DFT results

At the HSE06 level, NaMnBi (space group P4/nmm) (remark: doubtful: it includes the strain energy of another functional's geometry) shows a formation energy of -0.28 eV/atom.
At the LDA level, GaN<sub>4</sub>ScY<sub>2</sub> (space group C2) (remark: doubtful: it includes the strain energy of another functional's geometry) shows a formation energy of -1.80 eV/atom.
At the r2SCAN level, HfSe<sub>3</sub>TaTe (space group Pm) (remark: doubtful: it includes the strain energy of another functional's geometry) shows a formation energy of -1.05 eV/atom.
According to r2SCAN, BaIn<sub>8</sub>Ir<sub>2</sub>Rh<sub>4</sub>Sr (space group P2/m) has a formation energy of -0.41 eV/atom.
At the MACE-MPA-0 (machine-learned potential) level, Np3Te4 (space group I-43d) shows a formation energy of -0.74 eV/atom.
At the PBEsol level, Hg<sub>2</sub>MgS<sub>3</sub> (space group Cm) (Cm ordering) shows a formation energy of -0.58 eV/atom.
According to PBEsol, CrSn (space group P2<sub>1</sub>2<sub>1</sub>2<sub>1</sub>) has a formation energy of 0.31 eV/atom.
At the HSE06 level, FeCo3Pd4Ni6 (space group Pm) (remark: doubtful: the cell isn't fully relaxed) shows a formation energy of -0.17 eV/atom.
According to BEEF-vdW, TiTa2VS8 (space group P2/m) has a formation energy of -1.11 eV/atom.
According to HSE06, ClFH<sub>4</sub>Na<sub>6</sub> (space group C2/m) has a formation energy of -0.90 eV/atom.
At the LDA level, BaMnO<sub>4</sub>Pb (space group I4mm) (remark: doubtful: it includes the strain energy of another functional's geometry) shows a formation energy of -2.32 eV/atom.
According to LDA, PtS<sub>6</sub>SnTi (space group P-31c) (remark: doubtful: it includes the strain energy of another functional's geometry) has a formation energy of -0.75 eV/atom.
According to r2SCAN, CoHfPtZr (space group F-43m) has a formation energy of -0.65 eV/atom.
At the PBEsol level, CuHg2AlTe4 (space group Pmn21) shows a formation energy of -0.22 eV/atom.
At the optPBE-vdW level, Ru4CoCu3Al8 (space group Amm2) shows a formation energy of -0.52 eV/atom.
According to PBE+U, CrMnO<sub>3</sub> (space group Pna2<sub>1</sub>) has a formation energy of -2.12 eV/atom.